Simulation summary

crystal, space group, case, method, result
tetragonal VHfF6, #139, -, DFT (r2SCAN), calculated VBM–CBM gap 2.49 eV
alpha-Bi2Se3, -, [1-100] axis strained uniaxially by +3%, GFN1-xTB (tight binding), strain energy per atom 3.659 meV/atom; longitudinal stress in uniaxial tension (+) or compression (−) 1.553 GPa
InSe, I4/mmm, +1% biaxial strain in the (001) plane, PET-OMat-S (machine-learned potential), strain energy per atom 1.426 meV/atom; average in-plane stress (tensile positive) 0.877 GPa
rhombohedral MoLu6O12, -, -, DFT (r2SCAN), GH 72.56 GPa; E_Hill 189.8 GPa; single-crystal elastic constant C11 254.6 GPa; single-crystal elastic constant C12 134.6 GPa; single-crystal elastic constant C13 102.0 GPa